{"formula": "Hf2SiGeO8", "sg": "Imm2, No. 44", "xc": "LDA", "hole mass (harmonic mean over directions) [m_e]": 1.689}
{"formula": "Ge6SiO8", "sg": "P6_3mc, No. 186", "xc": "r2SCAN", "remark": "doubtful", "hole mass (harmonic mean over directions) [m_e]": 3.649}
{"formula": "InAlGa2S6", "sg": "Cm", "case": "+1.5% uniaxial strain along [010], other dimensions held", "xc": "PBEsol", "remark": "doubtful", "hole mass (harmonic mean over directions) [m_e]": 0.946}
{"formula": "Sn4S3Se5", "sg": "Cm, No. 8", "case": "biaxially strained by +1% in the (100) plane", "xc": "PBEsol+D3(BJ)", "remark": "doubtful", "hole mass (harmonic mean over directions) [m_e]": 0.757}
{"formula": "SiGe3C4", "sg": "P-43m, No. 215", "case": "+2% axial strain along [001] at fixed cross-section", "xc": "GFN1-xTB (tight binding)", "remark": "doubtful", "hole mass (harmonic mean over directions) [m_e]": 0.708}
{"formula": "Pd3Nb2S8", "sg": "Pbam, No. 55", "case": "constrained to the Pd3Nb2Se8 lattice", "xc": "BLYP", "remark": "doubtful: a control may not isolate what it is meant to, or may not be quite as described", "hole mass (harmonic mean over directions) [m_e]": 1.028}
{"formula": "cubic perovskite KNiF3", "xc": "mBJ", "remark": "doubtful", "hole mass (harmonic mean over directions) [m_e]": 9.132}
{"formula": "GeSi5N8", "sg": "Pm", "case": "-2% uniaxial strain along [100]", "xc": "GFN1-xTB (tight binding)", "hole mass (harmonic mean over directions) [m_e]": 1.867, "energy relative to the unstrained cell [meV/atom]": 2.847, "uniaxial stress, positive in tension [GPa]": -3.863}
{"formula": "melilite-type Ba2CdGe2O7", "xc": "LDA", "hole mass (harmonic mean over directions) [m_e]": 2.918}
{"formula": "MgCdS2", "sg": "R-3m, No. 166", "xc": "PBE+D4", "remark": "doubtful", "hole mass (harmonic mean over directions) [m_e]": 0.735}
{"formula": "Al4P3As", "sg": "Amm2, No. 38", "case": "+2% biaxial (001) strain at constant perpendicular cell length", "xc": "GLLB-SC", "hole mass (harmonic mean over directions) [m_e]": 0.346}
{"formula": "LuScO3", "sg": "P3m1, No. 156", "xc": "mBJ", "hole mass (harmonic mean over directions) [m_e]": 0.985}
{"formula": "GeC3O8", "sg": "C2, No. 5", "case": "+1% [100] uniaxial strain", "xc": "r2SCAN", "hole mass (harmonic mean over directions) [m_e]": 2.063, "energy relative to the unstrained cell [meV/atom]": 0.286, "uniaxial stress, positive in tension [GPa]": 1.439}
{"formula": "calcite-type GaBO3", "xc": "r2SCAN", "remark": "doubtful", "hole mass (harmonic mean over directions) [m_e]": 1.429}
{"formula": "GeIn3SbS7", "sg": "P3m1", "xc": "r2SCAN", "hole mass (harmonic mean over directions) [m_e]": 0.559}
{"formula": "β-NaS", "xc": "SCAN", "hole mass (harmonic mean over directions) [m_e]": 1.022}
{"formula": "ScGaAl2N4", "sg": "P-42m", "xc": "PBEsol", "hole mass (harmonic mean over directions) [m_e]": 2.696, "shear modulus (Hill average) [GPa]": 76.95, "Young's modulus (Hill average) [GPa]": 202.0, "elastic constant C11 [GPa]": 238.0, "elastic constant C12 [GPa]": 147.7}
{"formula": "Sc2InGa2N5", "sg": "R-3m, No. 166", "xc": "PBEsol", "hole mass (harmonic mean over directions) [m_e]": 0.685}
{"formula": "Ba3ZrTi2O9", "sg": "P4/mmm, No. 123", "case": "biaxially strained by -1.2% in the (001) plane", "xc": "WC", "remark": "doubtful", "hole mass (harmonic mean over directions) [m_e]": 1.158}
{"formula": "LaPbAlTiO6", "sg": "P4_2/mmc, No. 131", "case": "biaxially strained by -3% in the (001) plane", "xc": "PBEsol", "hole mass (harmonic mean over directions) [m_e]": 0.678, "energy relative to the unstrained cell [meV/atom]": 25.70, "mean in-plane stress, positive in tension [GPa]": -12.50}
{"formula": "α-quartz GeO2", "xc": "GLLB-SC", "remark": "doubtful", "hole mass (harmonic mean over directions) [m_e]": 5.125}
{"formula": "vacancy-ordered double perovskite Rb2SnCl6", "sg": "Fm-3m", "case": "+3% uniaxial strain along [110], other dimensions held", "xc": "PBEsol", "remark": "doubtful", "hole mass (harmonic mean over directions) [m_e]": 1.540}
{"formula": "GeSi3O8", "sg": "P3, No. 143", "case": "biaxially strained by -0.5% in the (0001) plane", "xc": "PBEsol", "hole mass (harmonic mean over directions) [m_e]": 1.780}
{"formula": "InAuS3", "sg": "Cc, No. 9", "case": "biaxially strained by +0.75% in the (001) plane", "xc": "AM05", "remark": "doubtful", "hole mass (harmonic mean over directions) [m_e]": 1.259}
{"formula": "Sr3Hf2SnO9", "sg": "P-3m1, No. 164", "case": "+1.6% biaxial (0001) strain at constant perpendicular cell length", "xc": "PBEsol", "remark": "doubtful", "hole mass (harmonic mean over directions) [m_e]": 1.191}
{"formula": "Mg5Zn2O7", "sg": "C2/m", "xc": "optB86b-vdW", "hole mass (harmonic mean over directions) [m_e]": 1.587}
{"formula": "ScAl3O6", "sg": "R3", "xc": "LDA", "remark": "doubtful", "hole mass (harmonic mean over directions) [m_e]": 1.075}
{"formula": "Ge2SSe", "sg": "Pmn2_1, No. 31", "case": "biaxially strained by -0.5% in the (010) plane", "xc": "GLLB-SC", "hole mass (harmonic mean over directions) [m_e]": 0.302}
{"formula": "HfZrSiGeO8", "sg": "I-4m2, No. 119", "xc": "r2SCAN", "hole mass (harmonic mean over directions) [m_e]": 2.774}
{"formula": "CdMnSe2", "sg": "Pm, No. 6", "case": "+3% biaxial (100) strain at constant perpendicular cell length", "xc": "LDA", "remark": "doubtful", "hole mass (harmonic mean over directions) [m_e]": 0.344}
{"formula": "Ge3Si5", "sg": "Cm, No. 8", "case": "-0.75% [100] uniaxial strain", "xc": "GFN1-xTB (tight binding)", "remark": "doubtful: the gap is so narrow that the bands may be inverted", "hole mass (harmonic mean over directions) [m_e]": 0.191}
{"formula": "GeSb2S2Te2", "sg": "R3m, No. 160", "case": "biaxially strained by +2% in the (0001) plane", "xc": "LDA", "hole mass (harmonic mean over directions) [m_e]": 0.294, "energy relative to the unstrained cell [meV/atom]": 5.750, "mean in-plane stress, positive in tension [GPa]": 1.809}